With r2SCAN+rVV10, we obtain for P42/nmc tetragonal Hf0.25Zr0.75O2, Mg on 6.25% of cation sites, compensating O vacancies on 3.12% of O sites (zero pressure, one Zr23Hf7Mg2O62 SQS) a mean Bader net atomic charge on magnesium of 1.77 e, a mean Bader net atomic charge on zirconium of 2.69 e, a mean Bader net atomic charge on hafnium of 2.73 e and a mean Bader net atomic charge on oxygen of -1.36 e.